Q: What does r2SCAN meta-GGA give for a Rh interstitial defect (Rhᵢ) in 4H-SiC (space group P6₃mc) (4H polytype, charge -1) (remark: such values missed their lab check; the frozen core may make Si's shifts 10 to 20% too large)?
A: The mean Si 2p BE shift vs. defect-free bulk in the initial-state approximation (4 atoms 2.3 Å from the defect centre, lower-valued of 2 groups at this distance) is -0.30 eV, the silicon 2p initial-state chemical shift in binding energy, referenced to the perfect lattice and averaged over the 2 atoms in the higher-valued of 2 distinct sets lying 2.3 Å from the centre of the defect is -0.27 eV, the ΔE_B(Si 2p) relative to the perfect crystal (initial state, mean of 3 atoms 3.8 Å from the defect centre) is -0.68 eV and the initial-state Si 2p core-level binding energy shift relative to the pristine crystal for an atom 3.9 Å from the defect center is -0.62 eV.